Computed values

With r2SCAN meta-GGA, we obtain for the (110) surface of ZrSi2 in Cmcm (7.1 Å film) an electronic density of states near the Fermi level (within about 0.2 eV) of 0.353 states/eV per atom.
Calculations on the alpha-WP2(100) surface (11.1-Å-thick slab) with DFT (PBEsol) yield an electronic density of states near the Fermi level (within about 0.2 eV) of 0.434 states/eV per atom.
With DFT-LDA, we obtain for the CuZr2(001) surface in I4/mmm (16.6-Å-thick slab) an electronic density of states near the Fermi level (within about 0.2 eV) of 1.302 states/eV per atom.
With rev-vdW-DF2, we obtain for ZrPtSi2 in Pmn2_1 an electronic density of states near the Fermi level (within about 0.2 eV) of 0.282 states/eV per atom.
Calculations on the Li3Au(110) surface in Fm-3m (6.6-Å-thick slab) with DFT (PBEsol) yield an electronic density of states near the Fermi level (within about 0.2 eV) of 0.383 states/eV per atom.
With DFT (PBEsol), we obtain for the (0001) surface of Ti3S4 in P63/m (6.7 Å film) an electronic density of states near the Fermi level (within about 0.2 eV) of 0.801 states/eV per atom.
Calculations on a slab model of the (0001) surface of Pb (approximately 15 Å thick, with Sb on the outermost Pb sites) with r2SCAN meta-GGA yield an electronic density of states near the Fermi level (within about 0.2 eV) of 0.604 states/eV per atom.
With DFT-LDA, we obtain for a sheet of FeCl2 in R-3m (1 layer) an electronic density of states near the Fermi level (within about 0.2 eV) of 0.821 states/eV per atom, a spin polarisation of the electronic states near the Fermi level of -100 % and a maximum site-projected spin moment of 3.389 μB.
Calculations on a freestanding sheet of 1T-CoTe2 (2L) with DFT-LDA yield an electronic density of states near the Fermi level (within about 0.2 eV) of 0.612 states/eV per atom.
Calculations on the Li2MnCoAs2(001) surface in P-4m2 (12.4-Å-thick slab) with DFT-LDA (remark: doubtful) yield an electronic density of states near the Fermi level (within about 0.2 eV) of 0.708 states/eV per atom, a spin polarisation of the electronic states near the Fermi level of -44.95 % and a maximum site-projected spin moment of 1.790 μB.
Calculations on the ZrP2(010) surface in Pnma (7.0-Å-thick slab) with DFT (PBE) (remark: doubtful) yield an electronic density of states near the Fermi level (within about 0.2 eV) of 0.275 states/eV per atom.
With DFT (PBEsol), we obtain for the W2MoSi6(100) surface in C2/m (7.8-Å-thick slab) an electronic density of states near the Fermi level (within about 0.2 eV) of 0.606 states/eV per atom.
With rev-vdW-DF2, we obtain for the MoWN2(11-20) surface in P-6m2 (7.1-Å-thick slab) an electronic density of states near the Fermi level (within about 0.2 eV) of 0.617 states/eV per atom.
Calculations on the (10-10) surface of Cu2Al3 in P-3m1 (14.4 Å film) with DFT-LDA yield an electronic density of states near the Fermi level (within about 0.2 eV) of 0.335 states/eV per atom.
With DFT (PBE), we obtain for the TaMnGe4(100) surface in C2/m (16.3-Å-thick slab) an electronic density of states near the Fermi level (within about 0.2 eV) of 0.490 states/eV per atom, a spin polarisation of the electronic states near the Fermi level of 1.34 % and a maximum site-projected spin moment of 1.637 μB.
With r2SCAN meta-GGA, we obtain for the AgPb(110) surface in Pm-3m (12.9-Å-thick slab) an electronic density of states near the Fermi level (within about 0.2 eV) of 0.372 states/eV per atom.